Simulation summary

According to HSE06, GaAuTe2 (space group I-42d) has an E_form of -0.32 eV/atom.
According to HSE06, SnZn2Ba (space group R-3m) has an E_form of -0.27 eV/atom.
At the LDA level, Zn3Pb2S2Te3 (space group R3m) shows an E_form of -0.29 eV/atom.
At the LDA level, half-Heusler SnPtSc shows an E_form of -1.06 eV/atom.
At the PBEsol+SOC level, AcSBr (space group P4/nmm) (remark: doubtful: it includes the strain energy of another functional's geometry) shows an E_form of -2.21 eV/atom.
At the HSE06 level, AuYO2 (space group R-3m) shows an E_form of -2.39 eV/atom.
At the BLYP level, Sn3Mg2S3Se2 (space group R-3m) shows an E_form of -0.87 eV/atom.
At the HSE06 level, ZnCu2Sr2 (space group Immm) (remark: doubtful: it includes the strain energy of another functional's geometry) shows an E_form of -0.08 eV/atom.
At the LAK level, In2Ni3W (space group P4/mmm) (remark: doubtful: it includes the strain energy of another functional's geometry) shows an E_form of 0.15 eV/atom.
At the r2SCAN level, GaIn2Sc6S3 (space group C2/m) shows an E_form of -1.34 eV/atom.
At the SevenNet-0 (machine-learned potential) level, Mg2OS (space group Pmmn) shows an E_form of -1.97 eV/atom.
At the HSE06 level, Al2Sc6NO (space group Fm-3m) shows an E_form of -1.35 eV/atom.
At the LDA level, Cs3KAu4 (space group Pm-3m) shows an E_form of -0.08 eV/atom.
According to RPA@r²SCAN, RhTiLiSi (space group F-43m) has an E_form of -0.77 eV/atom.
According to LDA, SrInGeH (space group P3m1) (remark: doubtful: it includes the strain energy of another functional's geometry) has an E_form of -0.48 eV/atom.
According to MACE-MPA-0 (machine-learned potential), Ti2As3S (space group P4mm) has an E_form of -0.69 eV/atom.
At the BLYP level, LuBaO6I (space group P312) shows an E_form of -1.92 eV/atom.
At the PBEsol level, MnNi4Ge3 (space group Im-3m) (remark: not the ground state) shows an E_form of -0.17 eV/atom.
According to PBEsol, TiTa2SiC4 (space group P3m1) has an E_form of -0.02 eV/atom.
At the SCAN+rVV10 level, ScCuIn (space group P63/mmc) shows an E_form of -0.46 eV/atom.
At the LDA level, Ga2Ca3Sb4 (space group C2/c) (remark: doubtful: it includes the strain energy of another functional's geometry) shows an E_form of -0.65 eV/atom.
According to PBEsol, InAl2Pt9 (space group P-3m1) has an E_form of -0.58 eV/atom.
According to PBEsol, TiCdSeO6 (space group P312) has an E_form of -1.61 eV/atom.
At the SevenNet-l3i5+D3(BJ) (machine-learned potential) level, AuAgS (space group P21/m) shows an E_form of -0.01 eV/atom.
At the r2SCAN level, WVCN (space group Pm) shows an E_form of -0.66 eV/atom.
At the PET-MAD-S 1.6 (machine-learned potential) level, Sn3Hg2PbS6 (space group P-31m) shows an E_form of -0.32 eV/atom.
According to vdW-DF3-opt2, AgCdPt3 (space group P2/m) has an E_form of -0.12 eV/atom.
At the LDA level, GaIn3B2As6 (space group P3m1) (remark: doubtful: it includes the strain energy of another functional's geometry) shows an E_form of 0.09 eV/atom.
According to vdW-DF-cx, SrHgSi (space group P63/mmc) has an E_form of -0.46 eV/atom.
According to PET-OMat-S (machine-learned potential), In3AuSr2 (space group Cm) has an E_form of -0.56 eV/atom.
According to MACE-MPA-0 (machine-learned potential), NiAgSn (space group I4/mmm) has an E_form of -0.01 eV/atom.
At the AM05 level, Hf3Pt2 (space group P-3m1) shows an E_form of -0.64 eV/atom.